amorphous InGaZnO4 (cooled at 270 K/ps), Ga atom (bonded to 5 O; 3.55 Å from the defect) at an O vacancy holding two H (charge +2; as one H on metal and a hydroxyl; the missing O was bonded to 2 In and 1 Ga; nearest metals Ga at 1.8 Å, In at 2.4 Å, Zn at 2.9 Å, In at 3.0 Å and In at 3.7 Å); r2SCAN (remark: such values missed their lab check; a learned potential made the glass); quadrupole coupling C_Q of ⁷¹Ga 7.1 MHz; field-gradient asymmetry η 0.62
amorphous phase of In-Ga-Zn-O with 2:2:1 cation stoichiometry, Ga atom (bonded to 5 O; 2.74 Å from the defect) at interstitial H (charge -1; as H on metal; nearest metals Ga at 1.6 Å, In at 1.9 Å, Ga at 2.7 Å, Zn at 3.1 Å and Ga at 3.2 Å); LAK on r²SCAN geometries (remark: such values missed their lab check; a learned potential made the glass; usually not the lowest form at this charge); quadrupole coupling C_Q of ⁷¹Ga -17.1 MHz
amorphous phase of In-Ga-Zn-O with 1:3:2 cation stoichiometry, Ga atom (bonded to 4 O at 1.81 to 1.87 Å), defect-free, quenched sample 3; r2SCAN (remark: such values missed their lab check; a learned potential made the glass); quadrupole coupling C_Q of ⁷¹Ga -19.4 MHz; field-gradient asymmetry η 0.45
amorphous Ga2O3 (a-Ga2O3), Ga atom (bonded to 5 O; 3.45 Å from the defect) at an O vacancy holding two H (charge +2; as one H on metal and a hydroxyl; the missing O was bonded to 3 Ga; nearest metals Ga at 1.8 Å, Ga at 1.9 Å, Ga at 2.4 Å, Ga at 3.1 Å and Ga at 3.5 Å); HSE06 on r²SCAN geometries (remark: such values missed their lab check; a learned potential made the glass; the sign means little, as η is near 1); quadrupole coupling C_Q of ⁷¹Ga -16.5 MHz
amorphous phase of In-Ga-Zn-O with 4:2:3 cation stoichiometry, Ga atom (neighbours O at 1.89, 1.91, 1.93, 1.98 and 2.08 Å; nearest metal Zn at 2.85 Å; 3.33 Å from the defect) at interstitial H (charge +1; as a hydroxyl; nearest metals Ga at 2.4 Å, Zn at 2.5 Å, In at 2.5 Å, Zn at 2.7 Å and In at 2.7 Å); HSE06 on r²SCAN geometries (remark: such values missed their lab check; a learned potential made the glass); quadrupole coupling C_Q of ⁷¹Ga -15.8 MHz; field-gradient asymmetry η 0.61
amorphous Ga-Zn oxide (Ga:Zn = 1:1), Ga atom (neighbours O at 1.77, 1.80 and 1.81 Å; nearest metal Zn at 2.93 Å; 2.48 Å from the defect) at an O vacancy (charge +2; the missing O was bonded to 1 Ga and 3 Zn; nearest metals Ga at 2.5 Å, Zn at 2.6 Å, Zn at 2.7 Å, Zn at 2.8 Å and Ga at 3.6 Å); r2SCAN (remark: such values missed their lab check; a learned potential made the glass; includes a lasting rearrangement of the glass); quadrupole coupling C_Q of ⁷¹Ga 59.2 MHz; field-gradient asymmetry η 0.19
amorphous phase of In-Ga-Zn-O with 1:4:1 cation stoichiometry, Ga atom (bonded to 5 O at 1.86 to 2.16 Å), defect-free, quenched sample 2; HSE06 on r²SCAN geometries (remark: such values missed their lab check; a learned potential made the glass); quadrupole coupling C_Q of ⁷¹Ga 12.2 MHz
amorphous phase of In-Ga-Zn-O with 1:2:1 cation stoichiometry, Ga atom (bonded to 4 O; 2.82 Å from the defect) at interstitial H (charge -1; as H on metal; nearest metals Zn at 1.7 Å, Ga at 1.9 Å, Ga at 2.5 Å, Ga at 2.8 Å and Zn at 3.1 Å); HSE06 on r²SCAN geometries (remark: such values missed their lab check; a learned potential made the glass; usually not the lowest form at this charge; includes a lasting rearrangement of the glass; the sign means little, as η is near 1); quadrupole coupling C_Q of ⁷¹Ga 13.7 MHz
a-In-Ga-O (cation ratio In:Ga = 1:1), Ga atom (bonded to 5 O at 1.86 to 2.05 Å), defect-free, quenched sample 3; r2SCAN (remark: such values missed their lab check; a learned potential made the glass); quadrupole coupling C_Q of ⁷¹Ga -18.2 MHz; field-gradient asymmetry η 0.67
amorphous phase of In-Ga-Zn-O with 2:1:1 cation stoichiometry, Ga atom (bonded to 5 O; 3.97 Å from the defect) at an O vacancy holding one H (charge -1; as H on metal; the missing O was bonded to 3 In and 1 Zn; nearest metals Ga at 1.6 Å, In at 1.7 Å, In at 2.4 Å, Zn at 3.0 Å and In at 3.6 Å); r2SCAN (remark: such values missed their lab check; a learned potential made the glass; metals trap two of the electrons, and in HSE06 such forms are almost never as stable as charge +1; the sign means little, as η is near 1); quadrupole coupling C_Q of ⁷¹Ga -9.4 MHz; field-gradient asymmetry η 0.97
a-In-Ga-O (cation ratio In:Ga = 1:5), Ga atom (bonded to 4 O at 1.81 to 1.89 Å), defect-free, quenched sample 1; r2SCAN (remark: such values missed their lab check; a learned potential made the glass); quadrupole coupling C_Q of ⁷¹Ga 23.6 MHz; field-gradient asymmetry η 0.67
amorphous phase of In-Ga-Zn-O with 3:1:2 cation stoichiometry, Ga atom (bonded to 4 O at 1.83 to 1.89 Å) (the lower in coupling of 2 such), defect-free, quenched sample 5; HSE06 on r²SCAN geometries (remark: such values missed their lab check; a learned potential made the glass); quadrupole coupling C_Q of ⁷¹Ga 15.8 MHz